Computed values

compound  space group  case  experiment  functional  remark  electron work function [eV]
tetragonal Ta<sub>5</sub>Mo<sub>4</sub>  I4/mmm  (101) surface plane, 12.1 Å thick layer  -  MGGAC  -  3.87
rhombohedral Ru (ruthenium metal)  R-3m  (0001) surface plane, 4.3 Å thick layer  Ru (P63/mmc): work function = 5.52 eV (single crystal, (0001) face, photoemission)  HSE06  -  5.16
tetragonal CaRh<sub>2</sub>GaGe  I4mm  (100) surface plane, 10.4 Å thick layer  -  SG4  -  3.97
cubic ScPdAuZn  F-43m  (110) surface plane, 13.5 Å thick layer  -  HISS+SOC  -  4.13
tetragonal Ni<sub>2</sub>HfGe<sub>2</sub>  I4/mmm  (100) surface plane, 7.6 Å thick layer  -  GGA-PBEsol  -  4.65
monoclinic Fe<sub>2</sub>Ir  C2/m  (001) surface plane, 5.8 Å thick layer  -  HSE06  -  4.59
hexagonal TiMnGaC  P6<sub>3</sub>mc  (10-10) surface plane, 10.2 Å thick layer  -  r²SCAN  doubtful: the cell isn't fully relaxed  3.74
orthorhombic TaPdTe<sub>5</sub>  Cmcm  2D form, 1L nanosheet  -  HSE06+D3(BJ)  -  4.90
tetragonal Mg<sub>2</sub>ScCu  I4/mmm  (100) surface plane, 4.5 Å thick layer  -  r²SCAN  -  3.45
FePd2O6  -  Ni substituting for Pd in a sheet, 1 in 8  -  r²SCAN  doubtful: the cells may be in different spin or electronic states, so their differences needn't come from the stated change  7.17
TiFe2Rh  -  (110) film, about 8 Å thick  -  PBEsol+SOC  doubtful  4.62
tetragonal Ta<sub>2</sub>AuAl  P4mm  (110) surface plane, 4.0 Å thick layer  -  HSE06  doubtful  4.61
LuVO<sub>4</sub> (lutetium orthovanadate)  -  (001) thin film, slab thickness of about 8 Å, indexed in the ordered cell, O atoms nearest the surface replaced with Se  -  HSE12s  doubtful: this k-mesh is coarse for a metal  5.07
La4Pd2Sn5  C2/m  (110) surface, 12.9 Å film  -  HSE06  -  3.90
rhombohedral La<sub>2</sub>Pd<sub>6</sub>P  R-3m  (0001) surface plane, 22.6 Å thick layer  -  HISS  -  4.18
In4Sn  P4/nbm  (101) surface, 9.2 Å film  -  GGA-PBEsol  -  4.02